amorphous HfO2 with 6.7 OH per 100 Å² of surface, tetrakis(dimethylamido)hafnium adsorbed on a full inhibitor layer of 1-octanethiol (bound by OctSH + OH* → C8H17S* + H2O; 4.2 per nm²), 1.19 nm² slab cell, gas phase at 10 Pa
functional: transition-state theory on ωB97M-V//r²SCAN+rVV10
remark: not checked against measurements; one patch of a glass that a learned potential made; with estimated vibrations
lg θeq for molecular adsorption at 250 °C, with no reactions considered: -8.8